SbAsSe3 [Pnma] was studied in HSE06+D3, where its net magnetization equals 0.00 μB per atom.
La2Pt3CuSi4 [P-4m2] was studied in r²SCAN, where its net magnetization equals 0.00 μB per atom.
Within HSE06, tetragonal zircon BiVO4 is found to have a net magnetization of 0.00 μB per atom.
Within r2SCAN+rVV10, Sc4In2O [#139] is found to have a net magnetization of 0.00 μB per atom.
Sn2Te3 [#62] was studied in r²SCAN, where its net magnetization equals 0.00 μB per atom.
Cs2K5Au3 [#36] was studied in r2SCAN+rVV10, where its net magnetization equals 0.00 μB per atom.
Y2CuS [#63] was studied in r2SCAN+rVV10, where its net magnetization equals 0.00 μB per atom.
Within HSE06, Bi16O25 [#121] (remark: the magnetic order is undecided) is found to have a net magnetization of 0.05 μB per atom.
Pd2PtBi [#51] was studied in r2SCAN+rVV10, where its net magnetization equals 0.00 μB per atom.
GaAl31C16Se8S8 [#1] was studied in r2SCANh, where its net magnetization equals 0.00 μB per atom.
Within r²SCAN, Ca3Ni14Si [#65] (remark: the magnetic order is undecided) is found to have a net magnetization of 0.28 μB per atom.
Hf5Ru3 [P4/mmm] was studied in r²SCAN, where its net magnetization equals 0.00 μB per atom.